Calculated properties

Within r2SCAN+rVV10, Sc₄TeS₂ (R3̄m) is found to have an E_form of -1.56 eV/atom.
KZnAs (P6₃/mmc) was studied in r2SCAN+rVV10, where its E_form equals -0.59 eV/atom.
stannite Cu₂CdSiTe₄ was studied in r²SCAN, where its E_form equals -0.23 eV/atom.
Within HSE, TiSn₂O₆ (P4₂/mnm) is found to have an E_form of -2.15 eV/atom.
Within r2SCAN+rVV10, CuInTeS (I2₁2₁2₁) is found to have an E_form of -0.44 eV/atom.
Hf2Ti2C3 (R-3m) was studied in GGA-PBEsol, where its E_form equals -0.83 eV/atom.
Ca₆RuO₈ (Fm3̄m) was studied in r²SCAN, where its E_form equals -2.83 eV/atom.
La₃NS₃ (Pnma) was studied in r²SCAN, where its E_form equals -2.34 eV/atom.
Within r²SCAN, TiTaSi₄ (Amm2) is found to have an E_form of -0.41 eV/atom.
Within r²SCAN, YPdGa (Pnma) is found to have an E_form of -0.94 eV/atom.
CsNb₄O₅F (P4/mmm) was studied in r²SCAN, where its E_form equals -2.51 eV/atom.
Within r2SCAN+U, ScV₁₅O₂₄ (P1) is found to have an E_form of -2.60 eV/atom.
Within HSE06+D3, CsCrO₃F (Cc) is found to have an E_form of -1.94 eV/atom.
Experimentally, CoF2 (P42/mnm) has a formation enthalpy of -159 kcal/mol, or -2.3 eV/atom (single crystal, 298 K). CoF₂ (P4₂/mnm) was studied in r2SCAN+U, where its E_form equals -2.36 eV/atom.
ordered Ba₀.₇₅Sr₀.₂₅MoO₄ (P1) was studied in r2SCAN+U, where its E_form equals -2.66 eV/atom.
Within HSE, ordered CdSe₀.₅S₀.₅ (Pna2₁) is found to have an E_form of -0.77 eV/atom.
Within r2SCAN+rVV10, Pt₃Pb₂Te₂ (Pmmn) is found to have an E_form of -0.31 eV/atom.
Within r2SCAN+U, Sr₂VCl₆ (P2₁/c) is found to have an E_form of -2.43 eV/atom.
Within r2SCAN+rVV10, La₃ZnO (Imma) is found to have an E_form of -1.38 eV/atom.
Cu2SiSe2S (Cmc21) was studied in r²SCAN, where its E_form equals -0.40 eV/atom.
Within r2SCAN+U, CsBa₂Cr₂F₁₁ (I4/mmm) is found to have an E_form of -3.56 eV/atom.
Within r²SCAN, CsSmMnSe₃ (Cmcm) is found to have an E_form of -1.70 eV/atom.
As measured, PbSiO3 (phase not stated) has a formation enthalpy of -1145.7 kJ/mol (298 K). Within HSE06+D3, PbSiO₃ (R3̄) is found to have an E_form of -2.19 eV/atom.
CaAg2O4 (I41/a) was studied in r2SCAN+U, where its E_form equals -1.20 eV/atom.